DFT results

We ran r²SCAN on Ca2 Sn6 Zn3 (Cmcm, no. 63) and found that its per-atom electron population of the occupied Zn(3d) states is 10, its normalized first moment of the occupied Zn 3d projected density of states about E<sub>F</sub> is -7.82 eV, its per-atom electron population of the occupied Sn(5s) states is 1.6, its normalized first moment of the occupied Sn 5s projected density of states about E<sub>F</sub> is -7.43 eV, its per-atom electron population of the occupied Sn(5p) states is 3.2 and its normalized first moment of the occupied Sn 5p projected density of states about E<sub>F</sub> is -2.83 eV. When C<sub>3</sub>H<sub>6</sub>ClN<sub>3</sub>O<sub>4</sub> (Cmc2<sub>1</sub>, no. 36) is calculated with r2SCAN+rVV10, the per-atom electron population of the occupied C(2p) states is 2.4, the normalized first moment of the occupied C 2p projected density of states about the VBM is -5.10 eV, the per-atom electron population of the occupied H(1s) states is 0.5, the normalized first moment of the occupied H 1s projected density of states about the VBM is -5.66 eV, the per-atom electron population of the occupied O(2p) states is 4.3 and the normalized first moment of the occupied O 2p projected density of states about the VBM is -3.64 eV. We ran r²SCAN on Al3 Ni1 Ti12 (P4/mmm, no. 123) and found that its per-atom electron population of the occupied Ti(3d) states is 3.0, its normalized first moment of the occupied Ti 3d projected density of states about E<sub>F</sub> is -1.29 eV, its per-atom electron population of the occupied Ni(3d) states is 8.8, its normalized first moment of the occupied Ni 3d projected density of states about E<sub>F</sub> is -1.92 eV, its per-atom electron population of the occupied Al(3p) states is 2.7 and its normalized first moment of the occupied Al 3p projected density of states about E<sub>F</sub> is -2.44 eV. When Ag4 Ti1 Zn5 (P4/mmm, no. 123) is calculated with r²SCAN, the per-atom electron population of the occupied Ti(3d) states is 3.2, the normalized first moment of the occupied Ti 3d projected density of states about E<sub>F</sub> is -1.56 eV, the per-atom electron population of the occupied Ag(4d) states is 9.9, the normalized first moment of the occupied Ag 4d projected density of states about E<sub>F</sub> is -5.35 eV, the per-atom electron population of the occupied Zn(3d) states is 10 and the normalized first moment of the occupied Zn 3d projected density of states about E<sub>F</sub> is -7.69 eV.